According to r²SCAN, substitutional selenium on the phosphorus site (Se_P) in La2Pd5P2 (P4/mmm) (1 out of 8) has a ΔE_sub of 0.34 eV.

According to HSE, substitutional calcium on the barium site (Ca_Ba) in BaAg2Sn2 (I4/mmm) (1 out of 5) has a ΔE_sub of 0.76 eV.

According to SevenNet-l3i5 (machine-learned potential), substitutional scandium on the zinc site (Sc_Zn) in stannite-type Cu2ZnSiTe4 (1 out of 5) has a ΔE_sub of -1.12 eV.

At the DFT-LDA level, substitutional antimony on the yttrium site (Sb_Y) in yttrium hexaboride (Pm-3m) (1 out of 8) (remark: doubtful: it includes the strain energy of another functional's geometry) shows a ΔE_sub of 7.00 eV.

At the DFT-LDA level, substitutional zirconium on the barium site (Zr_Ba) in SrSi2-type barium disilicide (1 out of 8) (remark: doubtful: it includes the strain energy of another functional's geometry) shows a ΔE_sub of 1.96 eV.

According to r2SCAN+D3(BJ)-ATM, substitutional cadmium on the titanium site (Cd_Ti) in orthorhombic BTO (1 out of 8) (remark: doubtful: it includes the strain energy of another functional's geometry) has a ΔE_sub of 9.91 eV.

According to HSE, substitutional tin on the indium site (Sn_In) (site 1 of 2) in ordered In0.5Al0.5P (Aem2) (1 out of 8) (remark: doubtful: it includes the strain energy of another functional's geometry) has a ΔE_sub of 1.57 eV.

According to r²SCAN, substitutional zinc on the indium site (Zn_In) in ordered In0.5Ga0.375Al0.125Se (P-42m) (1 out of 8) has a ΔE_sub of 0.80 eV.

At the DFT-LDA level, Pb substituting for Na in NaTlO2 (P63/mmc) (1 in 8) (remark: doubtful: it includes the strain energy of another functional's geometry) shows a ΔE_sub of 1.73 eV.

At the BEEF-vdW level, substitutional rhodium on the cobalt site (Rh_Co) in YCo2AlC (Cmcm) (1 out of 12) (remark: doubtful: it includes the strain energy of another functional's geometry) shows a ΔE_sub of -0.60 eV.

According to GGA-PBEsol, substitutional lutetium on the tin site (Lu_Sn) in alpha-PbO2-type stannic oxide (1 out of 8) has a ΔE_sub of -2.56 eV.

According to PET-OMat-S (machine-learned potential), substitutional cobalt on the silicon site (Co_Si) in wurtzite-derived beryllium silicon nitride (1 out of 8) has a ΔE_sub of 5.83 eV.

At the GGA-PBEsol level, substitutional silicon on the aluminum site (Si_Al) (next to 8 Ag and 4 Al) in Ag5Al3 (P-4m2) (1 out of 12) shows a ΔE_sub of 0.81 eV.

At the BEEF-vdW level, substitutional indium on the tin site (In_Sn) in Ag2CuSnS4 (I-4) (1 out of 4) shows a ΔE_sub of 0.26 eV.

At the GGA-PBEsol level, substitutional copper on the rhodium site (Cu_Rh) (next to 12 Rh) in YRh7 (Fm-3m) (1 out of 28) shows a ΔE_sub of 0.76 eV.

At the r²SCAN level, substitutional strontium on the yttrium site (Sr_Y) (site 3 of 3) in ordered Mg0.5Zn1.5Y (P-3m1) (1 out of 12) shows a ΔE_sub of 0.90 eV.

At the PET-OMAD-S (machine-learned potential) level, substitutional tin on the gallium site (Sn_Ga) in Ti2GaC MAX phase (1 out of 8) shows a ΔE_sub of -0.16 eV.

At the r2SCAN+rVV10 level, substitutional indium on the strontium site (In_Sr) in strontium lutetium oxide (Cmcm) (1 out of 4) shows a ΔE_sub of 4.84 eV.

At the optB88-vdW level, substitutional molybdenum on the palladium site (Mo_Pd) (10-fold site) in Pd3S (Cmcm) (1 out of 24) (remark: doubtful: it includes the strain energy of another functional's geometry) shows a ΔE_sub of 0.35 eV.

At the HSE level, substitutional gallium on the arsenic site (Ga_As) in BaTaRuAs2 (I-4m2) (1 out of 10) shows a ΔE_sub of 1.47 eV.

At the DFT-LDA level, substitutional tantalum on the copper site (Ta_Cu) in roquesite (copper indium sulfide) (1 out of 8) (remark: doubtful: it includes the strain energy of another functional's geometry) shows a ΔE_sub of 2.48 eV.

According to HSE, Ca substituting for Ba (site 2 of 2) in Ba3ScZr2O9 (P-3m1) (1 in 6) has a ΔE_sub of 0.67 eV.

At the DFT-LDA level, substitutional arsenic on the germanium site (As_Ge) (site 2 of 2) in ordered Sn0.125Ge0.25Si0.625 (Pmm2) (1 out of 8) (remark: doubtful: it includes the strain energy of another functional's geometry) shows a ΔE_sub of 0.42 eV.

At the OFR2 level, Al substituting for Sn in RhSn2 (Fm-3m) (1 in 16) (remark: doubtful: it includes the strain energy of another functional's geometry) shows a ΔE_sub of -0.23 eV.

At the HSE level, substitutional tungsten on the antimony site (W_Sb) in Y4SbAsSe2 (P2/m) (1 out of 4) shows a ΔE_sub of 6.74 eV.

At the GGA-PBEsol level, Zn substituting for Al in Rh5Al (Cmmm) (1 in 6) shows a ΔE_sub of 1.43 eV.

According to PET-OMat-S (machine-learned potential), I substituting for Se in Bi4SeS (P-3m1) (1 in 6) has a ΔE_sub of -0.34 eV.

At the r2SCAN+D3(BJ) level, Y substituting for Sc (site 2 of 2) in ScInGaN3 (P3m1) (1 in 6) (remark: doubtful: it includes the strain energy of another functional's geometry) shows a ΔE_sub of 0.75 eV.

At the r²SCAN level, Ni substituting for Pd in PdAu7 (Fm-3m) (1 in 4) shows a ΔE_sub of 0.94 eV.

According to optPBE-vdW, substitutional zirconium on the yttrium site (Zr_Y) in YScAl2N4 (R3m) (1 out of 4) (remark: doubtful: it includes the strain energy of another functional's geometry) has a ΔE_sub of -0.59 eV.

According to PET-OMat-S (machine-learned potential), substitutional germanium on the indium site (Ge_In) in Sc3InO2 (Pmmn) (1 out of 4) has a ΔE_sub of -0.22 eV.

According to HSE, substitutional tin on the germanium site (Sn_Ge) (next to 3 Cu and 6 Sc) in ScCuGe (P31m) (1 out of 9) has a ΔE_sub of 0.88 eV.